monoclinic HfPtSe₄ (C2/m), +3.6% biaxial strain in the (100) plane, other dimensions held; PBE+D3(BJ); energy relative to the unstrained structure 20.84 meV atom⁻¹; direction-averaged in-plane stress σ_ip (positive for tension) 4.011 GPa
trigonal Al₅InN₆ (P31m), -1.5% biaxial strain in the (0001) plane; GGA-PBE; energy relative to the unstrained structure 6.660 meV atom⁻¹; direction-averaged in-plane stress σ_ip (positive for tension) -6.389 GPa
hexagonal CeYCo₆B₄ (P6/mmm), -1.5% biaxial strain in the (0001) plane; r²SCAN (remark: doubtful); energy relative to the unstrained structure 5.980 meV atom⁻¹
Cd6Te5Se (P31m), +1.6% biaxial strain in the (0001) plane; SevenNet-l3i5 (machine-learned potential); energy relative to the unstrained structure 3.447 meV atom⁻¹; direction-averaged in-plane stress σ_ip (positive for tension) 0.960 GPa
Cd2SSe (P-4m2), +2% uniaxial strain along [100], other dimensions held; PBEsol+D3; energy relative to the unstrained structure 2.811 meV atom⁻¹; σ_uniaxial (tensile > 0) 1.699 GPa
GaS (gallium monosulfide), nanosheet, +4.8% biaxial strain in its plane; DFT-LDA; energy relative to the unstrained structure 39.55 meV atom⁻¹; average in-plane stress σ_2D (+ tensile, − compressive) 4.346 N/m
La2Co3 (Cmce), +3% uniaxial strain along [100]; MACE-MPA-0 (machine-learned potential); energy relative to the unstrained structure 1.661 meV atom⁻¹; σ_uniaxial (tensile > 0) 0.865 GPa
Cd4S3Se (C2/m), -1.5% biaxial strain in the (001) plane, other dimensions held; r²SCAN (remark: doubtful); energy relative to the unstrained structure 6.411 meV atom⁻¹
LuY2Ni3Sb3 (P3m1), +1% uniaxial strain along [11-20]; GGA-PBE; energy relative to the unstrained structure 0.844 meV atom⁻¹; σ_uniaxial (tensile > 0) 1.333 GPa
FeGeSi (Cmmm), -3% biaxial strain in the (001) plane; GGA-PBEsol (remark: doubtful); energy relative to the unstrained structure 30.52 meV atom⁻¹
ZrNbO4 (P-4m2), -1.5% biaxial strain in the (001) plane; GGA-PBEsol; energy relative to the unstrained structure 9.486 meV atom⁻¹; direction-averaged in-plane stress σ_ip (positive for tension) -9.209 GPa
V₂O₅ (vanadia), nanosheet, +2.4% uniaxial strain along a shortest lattice vector; PET-OMAD-S+D3(BJ) (machine-learned potential); energy relative to the unstrained structure 3.391 meV atom⁻¹; uniaxial stress as force per unit width (positive for tension) 1.654 N/m
monoclinic ZrTi₂GeO₈ (P2), +1.5% uniaxial strain along [010]; rigid-ion Morse (force field); energy relative to the unstrained structure 1.874 meV atom⁻¹; σ_uniaxial (tensile > 0) 3.371 GPa
orthorhombic W₂MoO₉ (Cmmm), +2% uniaxial strain along [010], other dimensions held; GGA-PBE; energy relative to the unstrained structure 6.657 meV atom⁻¹; σ_uniaxial (tensile > 0) 6.796 GPa
Fe7Co (P2/m), -3% uniaxial strain along [010], other dimensions held; GGA-PBEsol (remark: doubtful); energy relative to the unstrained structure 11.27 meV atom⁻¹
tetragonal Ba₂HfRuO₆ (P4/mmm), +1.6% biaxial strain in the (001) plane, other dimensions held; SevenNet-0 (machine-learned potential) (remark: not the ground state); energy relative to the unstrained structure 7.748 meV atom⁻¹; direction-averaged in-plane stress σ_ip (positive for tension) 5.276 GPa
monoclinic HfZr₂Ti₃N₆ (Cm), -3% biaxial strain in the (001) plane; MACE-MPA-0 (machine-learned potential); energy relative to the unstrained structure 34.30 meV atom⁻¹; direction-averaged in-plane stress σ_ip (positive for tension) -17.86 GPa
L12 Ni₃Fe (Pm3̄m), +2% biaxial strain in the (001) plane; EAM (force field); energy relative to the unstrained structure 7.534 meV atom⁻¹; direction-averaged in-plane stress σ_ip (positive for tension) 5.041 GPa
trigonal HgCd₇S₆Te₂ (P3m1), -1% biaxial strain in the (0001) plane; PBE+D3(BJ); energy relative to the unstrained structure 1.494 meV atom⁻¹; direction-averaged in-plane stress σ_ip (positive for tension) -0.899 GPa
orthorhombic NiGe₂ (nickel digermanide) (Cmce), +2% biaxial strain in the (001) plane; vdW-DF-cx (remark: doubtful); energy relative to the unstrained structure 7.786 meV atom⁻¹
orthorhombic Cd₃HgS₂Se₂ (Pmm2), +1.5% biaxial strain in the (100) plane, other dimensions held; PBE+D3(BJ); energy relative to the unstrained structure 4.511 meV atom⁻¹; direction-averaged in-plane stress σ_ip (positive for tension) 1.697 GPa
InAlO3 (Cm), +0.8% biaxial strain in the (010) plane; PET-OMAD-S (machine-learned potential); energy relative to the unstrained structure 1.443 meV atom⁻¹; direction-averaged in-plane stress σ_ip (positive for tension) 2.557 GPa
Pb4HfZrSn2O12 (Amm2), +1% biaxial strain in the (100) plane; GGA-PBE (remark: doubtful: it includes the strain energy of another functional's geometry); energy relative to the unstrained structure -5.343 meV atom⁻¹
rhombohedral Li₂ZrTeO₆ (R3), +0.8% biaxial strain in the (0001) plane; SevenNet-0 (machine-learned potential); energy relative to the unstrained structure 0.912 meV atom⁻¹; direction-averaged in-plane stress σ_ip (positive for tension) 1.617 GPa